DFT results

Compound & System & Functional & Remark & C 1s binding energy (referenced to the vacuum level of the adsorbate-free surface, calibrated to one measured line) [eV] \\
\hline
dried amorphous SiO₂ surface with strained, exposed Si and a free OH density of 1.4 nm⁻² & C atom (bonded to N and 2 C; C-N 1.38 Å, C-C 1.40 Å) of intact adsorbed benzotriazole, surface concentration Γ = 0.69 nm⁻² & HSE06 ΔSCF on r2SCAN+rVV10 geometries & its lab check passed, but had no case like this; one small patch, and a learned potential made the glass; the surface is metastable, as it has a lower form & 292.81 \\